Calculated properties

Si2N2O in Cmc21, B on Si's site next to N on O's site, in its lowest form at each charge by DFT-r2SCAN (remark: the supercell may bias an open shell's anisotropy; not checked against measurements) => minimum principal component of the elastic dipole tensor, charge state -1, Fermi level at the valence band maximum (positive for expansion) -3.9 eV, elastic dipole tensor, middle principal component, q = -1, EF at VBM, positive if the defect expands the lattice -2.8 eV, P1 in the -1 charge state for EF = Ev (elastic dipole principal values ordered P1 ≥ P2 ≥ P3, positive for dilatation of the crystal) -0.6 eV
4H-CSi, carbon self-interstitial complexed with substitutional titanium on the silicon site, energetically preferred configuration in each charge state by DFT-HSE06 (remark: not checked against measurements) => algebraically smallest eigenvalue of Pij, the elastic dipole tensor, in the 0 charge state (positive if the crystal expands) 9.0 eV, intermediate principal elastic dipole component, charge 0 (sign convention: positive = expansive) 20.0 eV, highest principal component of the elastic dipole tensor, P_max (charge state 0, positive for expansion of the host) 37.1 eV